Simulation summary

Within GGA-PBEsol, a substitutional Y impurity at the Sc site in C15 Al$_{2}$Sc (Fd-3m) (1-in-8 replacement) is found to have a substitutional energy of -0.10 eV. ScNi6Si6 (P6/mmm) was studied in SevenNet-0 (machine-learned potential), where its formation enthalpy equals -0.59 eV per atom.